Computed values

monoclinic Ge1 Na1 S4 Y1 in P21; r2SCAN, averaged at 300 K; average effective mass of holes 1.43 m_0
rhombohedral Cr4 S3 Se3 in R3; r2SCAN, averaged at 300 K; average effective mass of holes 0.84 m_0
α-SnO in P4/nmm; r2SCAN, averaged at 300 K; average effective mass of holes 1.36 m_0
orthorhombic Mg1 O5 Pb2 in Cmcm; a calculation of effective masses (r2SCAN on HSE06's structure, without spin-orbit coupling); average effective mass of holes 1.48 m_0; DOS effective mass of electrons mde 0.22 m_0; electron effective mass in the lightest direction 0.20 m_0; maximum directional electron effective mass 0.25 m_0; interband spacing to the next-higher band at the electron band edge 2.19 eV; density of states effective mass of holes mdh 3.11 m_0